Calculations on the (110) surface of tetragonal Pb2CdSnTe4 (lead cadmium tin telluride) [#99] (9.5-Å-thick slab) with DFT-PBEsol yield an ionization potential (IP) of 4.12 eV.

With r²SCAN+rVV10, we obtain for the monoclinic Pb3SSeTe (100) surface [#12] (19.5-Å-thick slab) an ionization potential (IP) of 4.61 eV.

Calculations on the monoclinic HgZn4SeTe4 (010) surface [#8] (8.6-Å-thick slab) with DFT-PBEsol yield an ionization potential (IP) of 5.24 eV.

With HLE17, we obtain for a two-dimensional crystal of triclinic VNICl3 [#2] (2 layers thick) an ionization potential (IP) of 8.24 eV.

With N12-SX, we obtain for the hexagonal Sr3CoC3N3 (0001) surface [#176] (5.3-Å-thick slab) an ionization potential (IP) of 2.25 eV.

Calculations on the (010) surface of MgHg2Te3 [Imm2] (13.8 Å film) with DFT (r2SCAN) yield an ionization potential (IP) of 5.54 eV.

With PBEsol+D3(BJ), we obtain for the orthorhombic ordered Cd0.5Hg0.5S (010) surface [#26] (14.3-Å-thick slab) an ionization potential (IP) of 5.87 eV.

With HSE06+D3, we obtain for a two-dimensional crystal of trigonal YHBrI [#164] (2 layers thick) an ionization potential (IP) of 6.81 eV.

Calculations on the tetragonal Rb2HgGeSe4 (100) surface [#82] (11.6-Å-thick slab) with DFT (r2SCAN) yield an ionization potential (IP) of 5.49 eV.

Calculations on the (11-20) surface of trigonal SrNi2F6 (strontium nickel fluoride) [#162] (7.8-Å-thick slab) with hybrid DFT (HSE06) yield an ionization potential (IP) of 8.30 eV.

With DFT (r2SCAN), we obtain for the (100) surface of Ag2TeI4 [I4/m] (16.0 Å film) an ionization potential (IP) of 6.31 eV.

Calculations on the (10-10) surface of AgAlO2 [P63/mmc] (10.0 Å film) with DFT-PBEsol yield an ionization potential (IP) of 5.27 eV.

With rVV10, we obtain for a sheet of MoSeTe [Pnnm] (1 layer) an ionization potential (IP) of 5.13 eV.

With BEEF-vdW, we obtain for a two-dimensional crystal of ScPS4 (scandium thiophosphate) an ionization potential (IP) of 6.82 eV.

Calculations on the trigonal ordered Cd0.5Hg0.5Te (11-20) surface [#156] (11.5-Å-thick slab) with hybrid DFT (HSE06) yield an ionization potential (IP) of 5.58 eV.

Calculations on the monoclinic Cd3Se2Te (010) surface [#9] (11.4-Å-thick slab) with hybrid DFT (HSE06) yield an ionization potential (IP) of 6.03 eV.